DFT results

| formula | symmetry | system | theory | remark | result |
|---|---|---|---|---|---|
| MgGeO₃ | Pnma | - | r2SCAN+rVV10 | - | net magnetic moment μ 0.0 Bohr magnetons per atom |
| Ni3In | P63/mmc | - | r2SCAN | - | net magnetic moment μ 0.0 Bohr magnetons per atom |
| Ta2VO6 | P42/mnm | - | PBE0 | - | calculated band-gap energy 2.4 eV |
| Hf₈Cu₅Pb₂ | P4₂/mnm | - | r2SCAN | the magnetic order is undecided | net magnetic moment μ 0.1 Bohr magnetons per atom |
| Rb3CuSi4 | Pmmn | (100) surface | r2SCAN | - | E_surf 0.4 J m-2 |
| Hf2Nb3Ge4 | Pnma | - | r2SCAN | - | modulus of rigidity 94 GPa; Young's modulus 238 GPa |
| Zn8Hf9N18 | P3m1 | - | r2SCAN | - | B_0 181 GPa |
| MoGaB | Cmcm | (010) surface, slab: large | r2SCAN | - | E_ad of C using r²SCAN 2.60 eV; E_ad of O using r²SCAN -0.11 eV; carbon adsorption energy minus oxygen adsorption energy with the r2SCAN meta-GGA functional 2.71 eV |